Simulation summary

Compound  System  Functional  Remark  Result
cubic diamond (carbon)  B(C)–Be(C) complex, most stable geometry for each charge state  DFT-HSE06  -  lowest principal elastic dipole moment at charge 0 (positive sign: defect expands the lattice) 7.8 eV; P_2 (q = 0), elastic dipole tensor eigenvalue with P_1 ≤ P_2 ≤ P_3 (positive for expansion) 18.8 eV; largest eigenvalue of the defect force-dipole tensor at charge 0 (positive when the defect expands the lattice) 26.8 eV
interstitial H in non-crystalline In-Si oxide of metal ratio In:Si = 14:1  number of atoms: 152, sample index: 4  HSE06 (relaxed in HSE06) + transition-state theory with r2SCAN prefactors  a learned potential made the glass; the activation energy is too high, to judge by measurements on In-Ga-Zn oxides  Arrhenius activation energy of the defect diffusivity (q = +1, 100–400 °C) 1.02 eV; log10 of the Arrhenius prefactor of the diffusivity in cm²/s for charge +1 between 100 and 400 °C -1.5